How well do first-principles methods describe K2HgSnTe4 (I-42m)?

Lattice constant a
- measured: 8.58 Å (tetragonal, single crystal)
- calculated, r2SCAN meta-GGA: 8.71 Å
- calculated, DFT (PBEsol): 8.542 Å

Lattice constant c
- measured: 7.358 Å (tetragonal, single crystal)
- calculated, DFT (PBEsol): 7.265 Å
- calculated, r2SCAN meta-GGA: 7.424 Å